First-principles data

Cr2Co8In5Ga (I4/mmm, no. 139) was studied in DFT-PBEsol, where its formation energy equals 0.08 eV per atom. Within DFT-HSE06, Co2Ni2GeSi (P4mm, no. 99) (remark: doubtful) is found to have a formation energy of -0.22 eV per atom. Cu2SiSe2S (Cmc2_1, no. 36) was studied in vdW-DF2, where its formation energy equals -0.35 eV per atom. Within TM, YCoAlGa (Cmc2_1, no. 36) (remark: doubtful: it includes the strain energy of another functional's geometry) is found to have a formation energy of -0.55 eV per atom. Mn2Ag5Ga (P2/m, no. 10) was studied in DFT-HSE06, where its formation energy equals -0.03 eV per atom. WMo3S4Se2Te2 (P3m1) (P3m1 order with 8% unlike pairs) was studied in PET-OMat-S+D3(BJ) (machine-learned potential), where its formation energy equals -0.69 eV per atom. Within PET-OMat-S (machine-learned potential), Au5AgSb (P4/mmm, no. 123) is found to have a formation energy of 0.00 eV per atom. Within DFT-PBEsol, Mg3Pt4Al (I4/mmm, no. 139) is found to have a formation energy of -0.90 eV per atom. BeZnSn2As4 (I-4, no. 82) was studied in DFT-PBEsol, where its formation energy equals -0.15 eV per atom. Mo3NbAl2N2 (P3m1, no. 156) was studied in DFT-PBEsol, where its formation energy equals -0.44 eV per atom. Within r2SCAN+rVV10, ReSn3S6Se2 (Pm, no. 6) (remark: doubtful: it includes the strain energy of another functional's geometry) is found to have a formation energy of -0.45 eV per atom. Within SCAN, Sr2PdLi (P4/mmm, no. 123) is found to have a formation energy of -0.30 eV per atom. Within DFT-HSE06, Fr3RbBrCl3 (Amm2) is found to have a formation energy of -1.97 eV per atom. Within WC, ZnV2O4 (I4_1/amd, no. 141) (remark: doubtful: it includes the strain energy of another functional's geometry) is found to have a formation energy of -2.08 eV per atom. CdMgSe2 (P3m1, no. 156) was studied in PBEsol+D3(BJ) (remark: doubtful: it includes the strain energy of another functional's geometry), where its formation energy equals -0.82 eV per atom. Within DFT-PBEsol, Sc2InGaO6 (R-3) (R-3 order with 33% unlike pairs) is found to have a formation energy of -2.64 eV per atom. Within DFT-PBEsol, Cs3Ag3P2 (R-3m, no. 166) is found to have a formation energy of -0.33 eV per atom. Ni3Fe (I4/mmm, no. 139) was studied in OFR2, where its formation energy equals -0.07 eV per atom. Within AM05, CsCl-type LaIn is found to have a formation energy of -0.53 eV per atom. Within SCAN, CaGeSe2O8 (R-3m, no. 166) (remark: doubtful: it includes the strain energy of another functional's geometry) is found to have a formation energy of -1.23 eV per atom. AgScF4 (P4/mmm, no. 123) was studied in DFT-HSE06, where its formation energy equals -3.08 eV per atom. Within r2SCAN+D3(BJ), MgY2Te4 (R-3m, no. 166) is found to have a formation energy of -1.44 eV per atom. Within PET-OMAD-S (machine-learned potential), Pd5Ag4 (C2/m) is found to have a formation energy of -0.02 eV per atom. ScPtCoCu (Pmmm, no. 47) was studied in optB88-vdW (remark: doubtful: it includes the strain energy of another functional's geometry), where its formation energy equals -0.55 eV per atom.